Calculations on the (1 1 0) facet of B2 uranium arsenide (14.6 Å thin film) with MS1 (remark: doubtful: it includes the strain energy of another functional's geometry) yield a surface energy per unit area of 1.02 J/m².
With HSE06, we obtain for the (101) surface of Hf4MoGe3 [I4/mcm] (4.7 Å film) (remark: doubtful: it includes the strain energy of another functional's geometry) a surface energy per unit area of 1.87 J/m².
With AM05, we obtain for the (1 0 0) facet of Hf2PdSi2 [C2/m, #12] (17.9 Å thin film) (remark: doubtful: it includes the strain energy of another functional's geometry) a surface energy per unit area of 2.34 J/m².
Calculations on the (1 0 0) facet of Pd3Zn2O8 [C2/m, #12] (9.4 Å thin film) with PBEsol yield a surface energy per unit area of 0.32 J/m².
Calculations on the (1 1 0) facet of ZrRuFeSn [F-43m, #216] (6.7 Å thin film) with MACE-MPA-0 (machine-learned potential) yield a surface energy per unit area of 1.56 J/m².
Calculations on the (100) surface of TaNi5 [C2/m] (15.2 Å film) with r2SCAN yield a surface energy per unit area of 2.61 J/m².
With HSEsol, we obtain for the (3 1 1) facet of Mn3Pt [Pm-3m, #221] (4.3 Å thin film) (remark: doubtful: it includes the strain energy of another functional's geometry) a surface energy per unit area of 1.12 J/m².
Calculations on the (0 1 0) facet of RuRh2Pt6 [C2/m, #12] (3.9 Å thin film) with r2SCAN yield a surface energy per unit area of 2.30 J/m².
Calculations on the (1 0 1) facet of PdZrAs2 [P4/nmm, #129] (14.2 Å thin film) with PET-OMAD-S (machine-learned potential) yield a surface energy per unit area of 1.23 J/m².
Calculations on the (1 0 0) facet of Sc2ZrO [Cmmm, #65] (9.5 Å thin film) with HSE06 (remark: doubtful: it includes the strain energy of another functional's geometry) yield a surface energy per unit area of 1.25 J/m².
With HSE06, we obtain for the (0 1 0) facet of ferrous pyrophosphate (Fe2P2O7) [P2_1/c, #14] (14.7 Å thin film) a surface energy per unit area of 0.56 J/m².
With HSEsol, we obtain for the (11-20) facet of BaLa2Co [R3m, #160] (4.1 Å thin film) (remark: doubtful: it includes the strain energy of another functional's geometry) a surface energy per unit area of 0.49 J/m².